Simulation summary

| Crystal | System | Functional | Remark | Result |
|---|---|---|---|---|
| a-InGaZnO4 (cooling rate 3 K/ps) | metal with a share of the trapped electrons at interstitial H (charge -1; with two electrons trapped on metals) | LAK on r²SCAN geometries | such values missed their lab check; a learned potential made the glass; some sites may ionize in a larger cell; most sites include a lasting rearrangement of the glass; most sites are probably less stable than at charge +1 | mean absolute ⁶⁷Zn quadrupolar coupling constant C_Q over 5 sites where that atom is Zn 25.0 MHz; smallest absolute ⁶⁷Zn NQCC (C_Q) of 5 sites with Zn in that position 8.5 MHz; ⁶⁷Zn NMR quadrupolar coupling magnitude abs(C_Q), highest of 5 Zn sites 48.2 MHz; 1σ variation over 5 Zn sites in the unsigned ⁶⁷Zn NMR quadrupolar coupling C_Q 14.5 MHz; mean absolute ⁷¹Ga NQCC (C_Q) across 10 sites where that atom is Ga 21.1 MHz; ⁷¹Ga nuclear quadrupole coupling constant C_Q (smallest absolute value, 10 sites with Ga in that position) 8.0 MHz |
| nitrided SiO2 on the polar faces of 4H-SiC | C atom (bonded to 1 O at 1.57 Å and 3 Si at 1.92 to 2.00 Å; 2.0 Å from the defect's centre; 0.8 Å into the 4H-SiC from the interface at the C face (000-1) of 4H-SiC) at interstitial H (charge +1; 0.8 Å into the amorphous SiO2 from the interface at the C face (000-1) of 4H-SiC) in a stack | HSE06 ΔSCF | atoms' shifts narrowly missed their lab check; one small model of the interface | ΔBE(C 1s) vs. the interior average of defect-free 4H-SiC 3.41 eV |
| clean molybdenum (110) surface | reaction C5H7O2* + H2O → Hacac + OH* at a full inhibitor layer of acetylacetone (enol) (bound by Hacac → C5H7O2* + ½ H2; 3.3 per nm²), A = 1.54 nm², P = 10 Pa | transition-state theory on r²SCAN+rVV10 | this method missed its lab check on layers' densities and losses; a higher saddle may lie on the way; includes a rearrangement of the surface; the reference surface relaxed to a lower form; with estimated vibrations | Arrhenius activation energy of the surface reaction starting from the adsorbed state at 250 °C 0.55 eV; log10(ν / s⁻¹) of the reaction out of the adsorbed state at 250 °C 13.4; log10 of the rate constant from the adsorbed state in s⁻¹ at 250 °C 8.1 |
| a-SiO2 with OH:Si = 1:6 (Si36O75H6 cell) | reaction Si-OH + H2O → Si-OH + H2O of one molecule with one Si-OH bond, min. found across such bonds | r²SCAN+rVV10 | this method missed its lab check on reaction energies; the glass is a bond-switching model; an exchange, so it measures only a rearrangement of the glass | net reaction energy (zero at infinitely separated molecule and glass, byproduct evolved as free gas, exothermic negative) -0.05 eV |
| α-quartz SiO2(10-10) with 7.6 vicinal silanols per nm² | reaction O-H* + SiMe3(NMe2) → O-SiMe3* + HNMe2 (first ligand exchange), in-plane supercell area 1.31 nm² | rev-vdW-DF2//r²SCAN+rVV10 | r2SCAN+rVV10 missed its lab check on barriers; a barrierless path may exist; a higher saddle may lie on the way; a lower path may exist; the saddle covers only a later part of the step | E_act, measured from the start of the reaction coordinate 1.01 eV; TS energy vs. separated reactants 0.05 eV |
| near-interface oxygen vacancy in a-Al2O3/a-InGaZn4O7 | 5.2 Å into the amorphous Al2O3 from interface 1, total charge +2, reaction: H in the O vacancy + H on a nearby anion → the vacancy + H2 | r2SCAN | one path at one site in one model; an end point may not be fully relaxed; may include a change elsewhere in the stack; more than one step, with one saddle converged; the products have a lower arrangement; not checked against measurements | backward barrier 0.27 eV |
| 0.781 at.% Sb-substituted Ge (Fd-3m, impurity density 3.4×10²⁰ cm⁻³) | periodically repeated neutral dopants, lattice constants fixed at the undoped r2SCAN values, no SOC, L-point conduction band edge | TASK on r²SCAN geometries | the same calculation in HSE06 missed its lab check; the sampled k-points may miss some valleys | EF relative to the VB edge 1.052 eV; upward shift of the absorption onset energy 0.366 eV; electron optical effective mass 0.150 m_e; unscreened plasma frequency 1.77 eV |
| gas-phase reaction OsO4 → OsO3 + O | - | CCSD(T)//PBE0-D3(BJ) | not checked against measurements | bond dissociation energy at 298 K (as an enthalpy) 423.7 kJ mol⁻¹ |
| rock salt GaN with Mg on 8.33% of the cation sites and Zr on 8.33% of the cation sites | stress-free, one quasi-random Ga40Mg4Zr4N48 cell | HSE06 on r²SCAN+rVV10 geometries | this method missed its lab check | calculated bandgap (counting any defect levels) 2.43 eV |
| aqueous cleavage of the Si-O bond of Si(OSiH3)2(OH)-OSiH3 (a cluster model of SiO2) by water (helped by NH4⁺) | associative pathway, 3 additional explicit waters, etchant concentration 1 mol/L | ωB97M-V/SMD//B3LYP-D4 | this method missed its lab check | Gibbs free energy barrier at 25 °C (largest rise from the reactants or any preceding minimum) 87.9 kJ mol⁻¹; common logarithm of the transition-state theory (TST) rate per bond per second in 1 molar etchant at 25 °C -2.6; common logarithm of the per-bond second-order rate constant k2 in L mol⁻¹ s⁻¹ (Eyring theory, 25 °C, infinite dilution) -2.6 |
| amorphous indium gallium zinc oxide with an atomic ratio of In:Ga:Zn = 5:1:6 | Zn atom (bonded to 5 O; to 4 O without the defect; 3.63 Å from the defect) at an O vacancy (charge 0; the missing O was bonded to 1 In and 3 Zn; nearest metals In at 1.5 Å, Zn at 1.5 Å, Zn at 2.4 Å, Zn at 2.9 Å and In at 3.5 Å) | HSE06 on r²SCAN geometries | such values missed their lab check; a learned potential made the glass; it may ionize in a larger cell | electric quadrupole interaction constant C_Q(⁶⁷Zn) 15.6 MHz |
| the gas-phase dissociation MoCp(NH2)2 → Mo(NH2)2 + Cp | - | PBE0-D3(BJ)//ωB97X-D3(BJ) | not checked against measurements; a ground state's spin is unsure | BDE(0 K) 3.33 eV |
| bare Ru(0001) | reaction Ru(chd)(CO)3 → C9H7O3Ru* + H* (by C-H scission; Ru(chd)(CO)3 = tricarbonyl(1,3-cyclohexadiene)ruthenium) at a full inhibitor layer of acetylacetone (enol) (bound by Hacac → C5H7O2* + ½ H2; 2.5 per nm²), 1.57 nm² cell | r²SCAN+rVV10 | not checked against measurements; the inhibitors move aside, over an unknown barrier | apparent activation energy relative to the separated reactants 0.81 eV; activation energy from the adsorbed state 1.60 eV; transition-state energy difference between the inhibited and uninhibited surfaces (inhibited − uninhibited, each at its best site) 3.79 eV; energy change of reaction from isolated reactants to adsorbed products 0.39 eV |
| *Mo(NH2)I → *Mo(HI)(NH) on β-Mo2N(001) (Mo/N termination) | - | optB88-vdW//rev-vdW-DF2 | the same calculation in rev-vdW-DF2 missed its lab check; the program warned about an electronic state; a lower path, on which other bonds change too, may exist; the barrier may be too low, as DFT didn't follow the whole path | Ea from the adsorbed reactant 3.30 eV |
| gaseous SnH(NMe2)2⁺ | singlet, cation of: bis(dimethylamido)hydridotin | ωB97X-D3(BJ) | - | Sn–H distance (center to ligand) 1.676 Å; Sn–N distance (center to ligand) 1.930 Å; H-Sn-N bond angle 119 °; angle between two Sn–N bonds 123 ° |
| an adlayer of atomic Al on Al-terminated Al3Ta(110) | 1.4 nm² cell | r²SCAN+rVV10//rev-vdW-DF2 | not checked against measurements; lies above a mixture of thinner and denser layers in rev-vdW-DF2 | integral formation energy per adsorbate at 2.2 nm⁻², Al(s) reference 0.30 eV; integral formation energy per adsorbate at 4.3 nm⁻², Al(s) reference 0.20 eV; integral formation energy per adsorbate at 6.5 nm⁻², Al(s) reference 0.17 eV; integral formation energy per adsorbate at 8.6 nm⁻², Al(s) reference 0.09 eV; integral formation energy per adsorbate at 10.8 nm⁻², Al(s) reference 0.11 eV; integral formation energy per adsorbate at 12.9 nm⁻², Al(s) reference 0.10 eV |